{"compound": "Br-Si(100)(2×1) with one Si-Br bond on each dimer atom", "system": "one impact of a neutral 50 eV Ar atom, θ = 0°, impact point 0.1 Å from the uppermost Si atom, impact parameter 0.77 Å to an Br at +2.1 Å and 0.10 Å to an Si at 0 Å relative to the top, Ts = 0 K, depth positive below the highest host atom, negative above", "method": "r2SCAN molecular dynamics", "remark": "one trajectory, not a mean", "change in potential energy ΔU at t = 24.8 fs [eV]": 13.01, "change in potential energy ΔU at t = 31.5 fs [eV]": 5.67, "change in potential energy ΔU at t = 56.5 fs [eV]": 6.10, "change in potential energy ΔU at t = 83.8 fs [eV]": 18.13, "change in potential energy ΔU at t = 118.8 fs [eV]": 20.26, "change in potential energy ΔU at t = 148.8 fs [eV]": 26.72}
{"compound": "fluorinated α-Al2O3(0001), with 15.3 bridging F per nm², then modified (O replaced by 2 F: 2.9 per nm²)", "system": "recoil ejection of AlF from the surface, individual trajectory after a 6.767 eV surface-normal kick toward the vacuum on AlF as a whole, linked to the slab by 5 Al–F bonds, its Al located 1.35 Å below the uppermost atom, 1.37 nm² cell at 0 K", "method": "r2SCAN molecular dynamics", "remark": "may be off, as the trajectory didn't conserve energy well", "change in potential energy ΔU at t = 164.28 fs [eV]": 4.26, "change in potential energy ΔU at t = 221.28 fs [eV]": 4.68}
{"compound": "HF/Ge(100) at a coverage of 6.3 HF per nm² (starting from the clean p(2×2) buckled-dimer surface)", "system": "recoil ejection of HF from the surface, one trajectory at 0 K in a 1.28 nm² cell, HF (no covalent bonds to the surface, F highest) recoiling as a whole along the outward normal with 1.415 eV", "method": "r2SCAN molecular dynamics", "remark": "may be off, as the trajectory didn't conserve energy well", "change in potential energy ΔU at t = 14.8 fs [eV]": 0.20, "change in potential energy ΔU at t = 29.8 fs [eV]": 0.41, "change in potential energy ΔU at t = 47.8 fs [eV]": 0.56, "change in potential energy ΔU at t = 65.8 fs [eV]": 0.61, "change in potential energy ΔU at t = 86.8 fs [eV]": 0.59, "change in potential energy ΔU at t = 110.8 fs [eV]": 0.63}
{"compound": "bare Mo(110)", "system": "one impact of a neutral 50 eV Ar atom, incident at 75° from the normal, on a line that passes 1.83 Å from Mo at the top and 1.43 Å from Mo at the top, slab at 0 K, depths below the host's highest atom, negative above it", "method": "r2SCAN molecular dynamics", "remark": "one trajectory, not a mean", "change in potential energy ΔU at t = 26 fs [eV]": 0.01, "change in potential energy ΔU at t = 30.2 fs [eV]": 0.10, "change in potential energy ΔU at t = 63.9 fs [eV]": 2.34, "change in potential energy ΔU at t = 76.9 fs [eV]": 3.68, "change in potential energy ΔU at t = 89.9 fs [eV]": 1.92, "change in potential energy ΔU at t = 119.9 fs [eV]": 0.90}
{"compound": "monolayer of MoS₂ with S replaced by F at 1.4 per nm²", "system": "recoil ejection of Mo from the surface, one trajectory following a 17.59 eV push of Mo directly away from the surface along its normal, 5 Mo-S and 1 Mo-F bonds holding it, 1.58 Å beneath the uppermost atom, 1.40 nm² cell at 0 K", "method": "r2SCAN molecular dynamics", "change in potential energy ΔU at t = 95.71 fs [eV]": 10.49, "change in potential energy ΔU at t = 115.32 fs [eV]": 12.62, "change in potential energy ΔU at t = 144.74 fs [eV]": 13.42, "change in potential energy ΔU at t = 180.7 fs [eV]": 14.09, "change in potential energy ΔU at t = 226.47 fs [eV]": 12.19}
{"compound": "HfO₂(-111) (monoclinic, fluorinated, 18.3 F/nm²)", "system": "one impact of a neutral 50 eV Kr atom, incident at 90° to the surface plane, undeflected path 1.14 Å from F and 1.30 Å from Hf, respectively 1.0 Å above and 0.5 Å below the highest host atom, depth positive below that atom, target temperature 0 K", "method": "r2SCAN molecular dynamics", "remark": "one trajectory, not a mean", "change in potential energy ΔU at t = 316.2 fs [eV]": 17.40, "change in potential energy ΔU at t = 522.7 fs [eV]": 13.17}
{"compound": "monoclinic ZrO₂(001) after hydroxylation, with 7.5 bridging OH per nm²", "system": "recoil ejection of H from the surface, single recoil event of 6.695 eV, outermost H knocked outward at 0° to the surface normal, 1 H-O bond to the substrate, 1.07 nm² supercell at 0 K", "method": "r2SCAN molecular dynamics", "change in potential energy ΔU at t = 1.56 fs [eV]": 1.52, "change in potential energy ΔU at t = 3.48 fs [eV]": 3.68, "change in potential energy ΔU at t = 6.55 fs [eV]": 4.96, "change in potential energy ΔU at t = 11.37 fs [eV]": 5.14, "change in potential energy ΔU at t = 16.3 fs [eV]": 5.20}
{"compound": "initially clean W(110) with 10.6 H atoms added per nm²", "system": "recoil ejection of W from the surface, W launched straight out along the surface normal, E_recoil = 11.64 eV, 10×W-W + 3×W-H bonds, 1.06 Å under the highest atom, A = 0.85 nm², T = 0 K, one run", "method": "r2SCAN molecular dynamics", "change in potential energy ΔU at t = 16.19 fs [eV]": 1.42, "change in potential energy ΔU at t = 31.59 fs [eV]": 3.07, "change in potential energy ΔU at t = 48.81 fs [eV]": 4.69, "change in potential energy ΔU at t = 70.35 fs [eV]": 6.52, "change in potential energy ΔU at t = 94.55 fs [eV]": 8.03, "change in potential energy ΔU at t = 125.14 fs [eV]": 9.20}
{"compound": "bare α-SiO₂ (quartz) (0001), siloxane-closed", "system": "one impact of a neutral 50 eV Ar atom, incident along the normal, aimed at a point 0.1 Å from the highest Si atom, on a line that passes 1.57 Å from O at the top and 1.51 Å from O 0.1 Å below the top, slab at 0 K, depths below the host's highest atom, negative above it", "method": "r2SCAN molecular dynamics", "remark": "one trajectory, not a mean", "change in potential energy ΔU at t = 0.8 fs [eV]": -0.03, "change in potential energy ΔU at t = 5 fs [eV]": 0.12, "change in potential energy ΔU at t = 9.2 fs [eV]": 1.56, "change in potential energy ΔU at t = 13.6 fs [eV]": 8.71, "change in potential energy ΔU at t = 18.9 fs [eV]": 29.92, "change in potential energy ΔU at t = 20.1 fs [eV]": 28.94}
{"compound": "clean Ru(0001)", "system": "one impact of a neutral 15 eV Ar atom, θ = 0° from the surface normal, impact parameter b = 0.77 Å (Ru, top layer) and 1.30 Å (Ru, depth 2.0 Å), T_slab = 0 K, depth = 0 at the topmost host atom, negative above", "method": "r2SCAN molecular dynamics", "remark": "one trajectory, not a mean", "change in potential energy ΔU at t = 64.8 fs [eV]": 5.55, "change in potential energy ΔU at t = 76.3 fs [eV]": 4.49, "change in potential energy ΔU at t = 87.5 fs [eV]": 5.09, "change in potential energy ΔU at t = 109.7 fs [eV]": 5.49, "change in potential energy ΔU at t = 120.8 fs [eV]": 5.37, "change in potential energy ΔU at t = 162.4 fs [eV]": 3.27}
{"compound": "reconstructed β-Ga₂O₃(010) without any termination", "system": "recoil ejection of Ga from the surface, single trajectory, 15.52 eV given to the Ga 0.29 Å lower than the top atom of the slab (4 Ga-O bonds to the surface), directed 25° off the outward normal along a random unobstructed azimuth, 1.37 nm² lateral cell, 0 K", "method": "r2SCAN molecular dynamics", "change in potential energy ΔU at t = 9.76 fs [eV]": 2.06, "change in potential energy ΔU at t = 19.12 fs [eV]": 4.53, "change in potential energy ΔU at t = 29.64 fs [eV]": 6.14, "change in potential energy ΔU at t = 41.08 fs [eV]": 7.21, "change in potential energy ΔU at t = 55.33 fs [eV]": 8.05, "change in potential energy ΔU at t = 68.4 fs [eV]": 8.62}
{"compound": "initially clean Al(110) with 4.4 Br atoms added per nm²", "system": "recoil ejection of Br from the surface, single recoil event of 3.873 eV, outermost Br knocked outward at 0° to the surface normal, 1 Br-Al bond to the substrate, 0.90 nm² supercell at 0 K", "method": "r2SCAN molecular dynamics", "change in potential energy ΔU at t = 17.29 fs [eV]": 0.58, "change in potential energy ΔU at t = 38.02 fs [eV]": 1.28, "change in potential energy ΔU at t = 61.34 fs [eV]": 1.89, "change in potential energy ΔU at t = 95.81 fs [eV]": 2.32, "change in potential energy ΔU at t = 149.57 fs [eV]": 2.50, "change in potential energy ΔU at t = 180.74 fs [eV]": 3.14}
{"compound": "bare MgO(100)", "system": "one impact of a neutral 50 eV Ar atom, incident along the normal, aimed at a point 0.1 Å from the highest atom, which is O, on a line that passes 0.09 Å from O at the top and 0.10 Å from Mg 2.1 Å below the top, slab at 0 K, depths below the host's highest atom, negative above it", "method": "r2SCAN molecular dynamics", "remark": "one trajectory, not a mean", "change in potential energy ΔU at t = 50.7 fs [eV]": 29.94, "change in potential energy ΔU at t = 110.6 fs [eV]": 26.54, "change in potential energy ΔU at t = 141.2 fs [eV]": 23.42, "change in potential energy ΔU at t = 168.6 fs [eV]": 21.41, "change in potential energy ΔU at t = 196.1 fs [eV]": 13.44, "change in potential energy ΔU at t = 237.7 fs [eV]": 18.04}
{"compound": "GaAs(110) with every top-layer Ga capped by one OH group and every top-layer As capped by one H", "system": "recoil ejection of Ga(OH) from the surface, individual trajectory after a 6.641 eV surface-normal kick toward the vacuum on Ga(OH) as a whole, linked to the slab by 3 Ga–As bonds, its Ga located 1.94 Å below the uppermost atom, 1.35 nm² cell at 0 K", "method": "r2SCAN molecular dynamics", "remark": "may be off, as the trajectory didn't conserve energy well", "change in potential energy ΔU at t = 167.8 fs [eV]": 5.15, "change in potential energy ΔU at t = 232.3 fs [eV]": 5.27}
{"compound": "chlorine-terminated Si₀.₅Ge₀.₅ (100) in the 2×1 reconstruction with singly capped dimer atoms", "system": "one impact of a neutral 50 eV Ar atom, incidence at 55° to the normal, projectile path 1.64 Å from Cl raised 2.0 Å above the top and 1.44 Å from Cl raised 1.9 Å above the top, 0 K slab, depths from the highest atom of the host, negative above it", "method": "r2SCAN molecular dynamics", "remark": "one trajectory, not a mean", "change in potential energy ΔU at t = 106.4 fs [eV]": 12.74, "change in potential energy ΔU at t = 149 fs [eV]": 18.78, "change in potential energy ΔU at t = 485 fs [eV]": 11.23}
{"compound": "clean Cu(111)", "system": "one impact of a neutral 50 eV Ar atom, incident axis tilted 55° from the surface normal, two top-layer Cu atoms 1.26 and 0.38 Å off axis, slab T = 0 K, depth from the top host atom (+ below, − above)", "method": "r2SCAN molecular dynamics", "remark": "one trajectory, not a mean", "change in potential energy ΔU at t = 129.7 fs [eV]": 7.21, "change in potential energy ΔU at t = 171.6 fs [eV]": 5.28}
{"compound": "adsorbate-free TiN(100)", "system": "one impact of a neutral 25 eV Ar atom, normal incidence, on a line 1.08 Å from N at the top and 1.12 Å from Ti 0.2 Å below the top, slab at 0 K, depth measured down from the highest host atom, negative above it", "method": "r2SCAN molecular dynamics", "remark": "one trajectory, not a mean", "change in potential energy ΔU at t = 199.2 fs [eV]": 10.61, "change in potential energy ΔU at t = 282.6 fs [eV]": 7.42}
{"compound": "rearranged form of amorphous InGaZnO4 with OH, then modified (OH replaced by Cl: 6.9 per nm²)", "system": "recoil ejection of ZnCl from the surface, kick along the outward normal to the group ZnCl as a whole with ligands that it shared with its neighbours, which has 3 Zn-O, 1 Zn-Cl and 2 Cl-Zn bonds to the surface and whose Zn lies 1.70 Å below the highest atom, 1.16 nm² cell at 0 K, one trajectory after a recoil of 13.2 eV", "method": "r2SCAN molecular dynamics", "remark": "a learned potential made the glass", "change in potential energy ΔU at t = 87.88 fs [eV]": 5.80, "change in potential energy ΔU at t = 104.1 fs [eV]": 6.67, "change in potential energy ΔU at t = 122.69 fs [eV]": 7.29, "change in potential energy ΔU at t = 147.45 fs [eV]": 7.53, "change in potential energy ΔU at t = 174.27 fs [eV]": 8.24, "change in potential energy ΔU at t = 208.25 fs [eV]": 9.09}